First-principles data

The reaction [C6H6N]* + Ru(cymene)(chd) → [C6H6N]Ru(cymene)* + chd (Ru(cymene)(chd) = (1,3-cyclohexadiene)(p-cymene)ruthenium) at a full inhibitor layer of aniline (bound by aniline → C6H6N* + ½ H2; 4.5 per nm²), less one molecule per cell, on bare TiN(100) (1.78 nm² cell, gas at 10 Pa) was studied in transition-state theory on r²SCAN+rVV10 (remark: not checked against measurements; a spectator ligand has slipped on or left its metal; an unconfirmed saddle; its electronic state is in doubt; with estimated vibrations), where its log10 of the net turnover frequency in s⁻¹ at 150 °C, neglecting competing reactions equals -23.3, its log10 of the net turnover frequency in s⁻¹ at 250 °C, neglecting competing reactions equals -19.3 and its log10 of the net turnover frequency in s⁻¹ at 350 °C, neglecting competing reactions equals -16.6.
The reaction Mo(CO)6 → Mo(CO)5* + CO* on W(110), with half a layer of O in threefold hollows (2×1) (1.13 nm² cell) was studied in r²SCAN+rVV10 (remark: this method missed its lab check on barriers; a bond of the adsorbed molecule is much longer than in the gas), where its transition-state energy relative to the adsorbed state equals 0.24 eV.
Within transition-state theory on rev-vdW-DF2//r²SCAN+rVV10, the reaction [C10H22Si]H* + RuO4 → [C10H22Si]ORuO2(OH)* at a full inhibitor layer of (dimethylamino)dimethyl(octyl)silane (bound by SiMe2(nOct)(NMe2) + H* → SiC10H23* + C2H7N; 2.8 per nm²) on a-SiO2 with an OH site density of 4.1 sites/nm² (10 Pa gas pressure, 1.45 nm² cell) (remark: not checked against measurements; one patch of a glass that a learned potential made; the reference layer relaxed to a lower form; the slab has a lower form; with estimated vibrations) is found to have an activation energy of the reaction from the adsorbed state, from the local Arrhenius slope at 250 °C of 0.90 eV, a log10 of the surface reaction rate constant relative to the adsorbed state, k in s⁻¹, T = 250 °C of 3.7, a log10(k_−1/s⁻¹) for the reverse step at 250 °C of -0.2 and a lg of the reactive collision probability at the surface at 250 °C of -8.4.
The reaction [C6H5O]* + HfCl4 → Cl* + [C6H5O]HfCl3 at a full inhibitor layer of phenol (bound by phenol → C6H5O* + H*; 1.7 per nm²), less one molecule per cell, on a-Si3N4 with 4.3 NH2/nm² and 4.3 NH/nm² (1.16 nm² periodic slab model) was studied in rev-vdW-DF2//r²SCAN+rVV10 (remark: not checked against measurements; its edge-sharing tetrahedra may be unusually reactive; one patch of a glass that a learned potential made; the slab has a lower form), where its E(adsorbed products) − E(separated reactants) equals -0.80 eV and its energy of the separated products relative to the separated reactants equals 0.22 eV.
The reaction Ru(tmm)(CO)3 → Ru(tmm)(CO)2* + CO* (Ru(tmm)(CO)3 = tricarbonyl(trimethylenemethane)ruthenium) at a full inhibitor layer of pinacolborane (bound by HBpin → BC6H12O2* + ½ H2; 2.5 per nm²), less one molecule per cell, on bare Ru(0001) surface (1.57 nm² periodic slab model) was studied in r²SCAN+rVV10 (remark: not checked against measurements; from a constrained structure, not a true saddle), where its TS energy relative to separated reactants equals -4.08 eV, its transition-state energy relative to the adsorbed state equals 0.01 eV and its shift of the transition-state energy by the inhibitor, inhibited less uninhibited surface, each at its best site equals -0.14 eV.
The reaction MoCl5 → MoCl4* + Cl* at a full inhibitor layer of butanethiol (bound by BuSH + F* → C4H9S* + HF; 4.2 per nm²), less one molecule per cell, on amorphous HfO2 with 6.7 F per nm² (1.19 nm² cell, gas at 10 Pa) was studied in transition-state theory on r²SCAN+rVV10 (remark: not checked against measurements; in the adsorbed product the ligand only bridges to the surface; one patch of a glass that a learned potential made; the product can fall back, so it assumes a further step that takes 1 s; the slab has a lower form; with estimated vibrations), where its log10 of the net turnover frequency in s⁻¹ at 250 °C, neglecting competing reactions equals -10.8, its log10 of the net turnover frequency in s⁻¹ at 400 °C, neglecting competing reactions equals -11.4 and its log10 of the net turnover frequency in s⁻¹ at 550 °C, neglecting competing reactions equals -11.8.
Within transition-state theory on rev-vdW-DF2//r²SCAN+rVV10, the reaction HfCp(NMe2)3 → Hf(C5H5)(NMe2)2* + NMe2* (HfCp(NMe2)3 = (cyclopentadienyl)tris(dimethylamido)hafnium) at a full inhibitor layer of (dimethylamino)dimethyl(octyl)silane (bound by SiMe2(nOct)(NMe2) → SiC12H28N* + ½ H2; 1.3 per nm²) on bare Cu(111) surface (10 Pa gas pressure, 1.48 nm² cell) (remark: not checked against measurements; an unconfirmed saddle; the product can fall back, so it assumes a further step that takes 1 s; with estimated vibrations) is found to have a log10 of the net turnover frequency in s⁻¹ at 150 °C, neglecting competing reactions of -38.3, a log10 of the net turnover frequency in s⁻¹ at 250 °C, neglecting competing reactions of -34.3 and a log10 of the net turnover frequency in s⁻¹ at 350 °C, neglecting competing reactions of -31.5.
Within r²SCAN+rVV10, the reaction Ru(EtCp)* + H2 → RuH(EtCp)* + H* (with that H on an atom that held the fragment) on amorphous Al2O3 carrying chemisorbed O-Ru(EtCp)* (from Ru(EtCp)(dmpd) + O-H*, Hdmpd eliminated), 7.2 OH per nm² (1.11 nm² periodic slab model) (remark: one patch of a glass that a learned potential made; the slab has a lower form) is found to have a H–O separation at the saddle point for the bond that forms of 1.37 Å, a Ru–H separation at the saddle point for the bond that forms of 1.62 Å, a H-H separation in the transition state, bond broken in the reaction of 1.99 Å, a TS imaginary frequency (lower bound) of 1003 cm^-1 and a zero-point energy correction to the transition-state energy relative to the separated reactants of 0.11 eV.